Task: estimate the RPBE//rev-vdW-DF2 result for CH3C(CH3)CH3 adsorbed on Al-terminated NiAl(100) (remark: the same calculation in rev-vdW-DF2 missed its lab check).
Answer: E_form using CH₄ gas and H₂ gas as references 2.89 eV

Task: estimate the r2SCAN+rVV10//rev-vdW-DF2 result for NH₂NH(ads) on F-precovered Ru(0001) with an F areal density of 11.8 × 10^14 cm⁻² (simulation cell of 1.02 nm² in the surface plane) (remark: the same calculation in rev-vdW-DF2 missed its lab check on clean surfaces).
Answer: E_form using NH₃ gas and H₂ gas as references -0.17 eV and change in adsorption energy relative to the clean surface (positive = weaker binding) -0.22 eV

Q: What does r²SCAN give for an oxygen vacancy near the a-SiO₂/β-Ga₂O₃(010) interface (0.8 Å into the β-Ga2O3 from interface 1, at a site bonded to 2 Ga + 1 Si, Fermi level at the VBM of β-Ga2O3, against O2 molecules) (remark: one site in one model; includes a wider rearrangement of the stack; not checked against measurements)?
A: The defect formation energy in charge state +2 is 1.17 eV.

Q: What does HSE06 give for O_i near SiO₂ on polar-face 4H-SiC (model 3) (5.6 Å into the 4H-SiC from interface 1, the Si face, (0001), of 4H-SiC against SiO2, bonded to 1 C + 2 Si at charge +2, bonded to 4 Si at charge -2, Fermi level at the VBM of 4H-SiC, against O2 molecules) (remark: one site in one model; not checked against measurements)?
A: The defect formation energy in charge state 0 is 0.94 eV.

Q: What does HSE06 give for extra O atom at an interstitial site near the amorphous SiO₂/amorphous InGaZnO₄ interface (4.7 Å into the amorphous InGaZnO4 from interface 1, bonded to 1 Ga + 1 In + 1 O at charge +2, bonded to 2 Ga + 2 In at charge -2, Fermi level at the VBM of amorphous InGaZnO4, against O2 molecules) (remark: one site in one model; the defect moves or rebonds away from this site; not checked against measurements)?
A: The defect formation energy in charge state 0 is 1.07 eV.

Task: estimate the rev-vdW-DF2 result for atomic H on I-precovered Ir(111) (4.8 I/nm²) (simulation cell of 1.03 nm² in the surface plane) (remark: this method missed its lab check on clean surfaces).
Answer: formation energy referenced to gas-phase H₂ -0.48 eV and change in adsorption energy relative to the clean surface (positive = weaker binding) 0.02 eV

Task: estimate the RPBE//rev-vdW-DF2 result for CH2CHCH adsorbed on Si-terminated MnP-type RhSi(011) (axes b < a < c) precovered with 6.3 Cl per nm² (1.58 nm² cell) (remark: the same calculation in rev-vdW-DF2 missed its lab check on clean surfaces).
Answer: E_form using CH₄ gas and H₂ gas as references 4.61 eV and change in adsorption energy relative to the clean surface (positive = weaker binding) 1.10 eV

Task: estimate the HISS result for interstitial H near the HfSiO₄/Si(001) interface (7.9 Å into the Si from interface 2, the lower (001) face of Si against HfSiO4, bonded to 2 Si at charge +1, bonded to 1 Si at charge -1, Fermi level at the VBM of Si, against H2 molecules) (remark: one site in one model; not checked against measurements).
Answer: defect formation energy in charge state +1 0.69 eV, defect formation energy in charge state 0 1.80 eV and defect formation energy in charge state -1 2.83 eV

Task: estimate the optB88-vdW//rev-vdW-DF2 result for H* on Si-terminated tetragonal WSi₂(112) pre-covered with 4.0 N(CH₃)₂ nm⁻² (simulation cell of 1.24 nm² in the surface plane) (remark: the same calculation in rev-vdW-DF2 missed its lab check on clean surfaces).
Answer: formation energy referenced to gas-phase H₂ -0.49 eV and change in adsorption energy relative to the clean surface (positive = weaker binding) 0.09 eV

Q: What does HSE06 give for a Si vacancy near the interface of nitrided SiO2 on Si0.75Ge0.25(110) strained to Si (2.7 Å deep on the Si₀.₇₅Ge₀.₂₅ side of interface 1, 2 Ge + 2 Si nearest neighbours, EF = E_VBM(Si₀.₇₅Ge₀.₂₅), referenced to elemental Si) (remark: one site in one model; not checked against measurements)?
A: The defect formation energy in charge state -1 is 3.65 eV and the defect formation energy in charge state -2 is 4.56 eV.

Q: What does HISS give for V_Ge near the interface of HfO₂-capped SiO₂ on Si₀.₇₅Ge₀.₂₅(001) strained to Si (1.7 Å into the Si0.75Ge0.25 from interface 4, the lower (001) face of Si0.75Ge0.25 against SiO2, at a site bonded to 4 Si, Fermi level at the VBM of Si0.75Ge0.25, against Ge) (remark: one site in one model; the defect moves or rebonds away from this site; not checked against measurements)?
A: The defect formation energy in charge state +1 is 2.24 eV and the defect formation energy in charge state -2 is 4.43 eV.

Q: What does HSE06 give for interstitial H near the interface of Si2N2O on Si(001) (0.8 Å into the amorphous Si2N2O from interface 1, bonded to 1 Si at charge +1, bonded to 1 Si at charge -1, Fermi level at the VBM of Si, against H2 molecules) (remark: one site in one model; includes a wider rearrangement of the stack; not checked against measurements)?
A: The defect formation energy in charge state +1 is -0.27 eV and the defect formation energy in charge state 0 is 0.39 eV.

Q: What does HSE06 (relaxed in HSE06) give for O_i in a-In-Ga-Zn-O (In:Ga:Zn = 1:3:6) (at a site where it rests at charge 0 as a peroxide ion, with O bonded to Ga at 1.92 Å, Zn at 2.02 Å, and O bonded to Zn at 2.05 Å, Zn at 2.06 Å, In at 2.65 Å, Fermi level at the conduction band minimum, against ½O2) (remark: a learned potential made the glass; not checked against measurements, and a related check on crystals missed; one site in one model; a lower form exists)?
A: The formation energy in charge state -2 is -1.20 eV.

Task: estimate the HISS result for extra H atom at an interstitial site near the amorphous HfO₂/amorphous In₂O₃ interface (d = 2.1 Å into a-HfO₂ from interface 1, configuration 1 O at q = +1 and 2 Hf + 1 In at q = -1, EF − EV(a-In₂O₃) = 0, H₂-molecule chemical potential) (remark: one site in one model; not converged with the cell's size; its depth differs with its charge; not checked against measurements).
Answer: defect formation energy in charge state -1 4.34 eV

Task: estimate the optB88-vdW//rev-vdW-DF2 result for Ru(C₆H₆) on Ru/Si-terminated CsCl-type RuSi(110) precovered with 14.4 Si atoms per square nanometre (simulation cell of 0.97 nm² in the surface plane) (remark: the same calculation in rev-vdW-DF2 missed its lab check on clean surfaces; the surface itself rearranges).
Answer: formation energy, ΔE_form, using solid Ru, CH₄ gas and H₂ gas as references 5.07 eV and change in adsorption energy relative to the clean surface (positive = weaker binding) -0.70 eV

Task: estimate the rev-vdW-DF2 result for atomic Al adsorbed on Al/Rh-terminated RhAl(110) precovered with 4.9 AlCl per nm² (simulation cell of 1.01 nm² in the surface plane) (remark: this method missed its lab check on clean surfaces).
Answer: formation energy relative to Al(s) -0.22 eV and change in adsorption energy relative to the clean surface (positive = weaker binding) 0.38 eV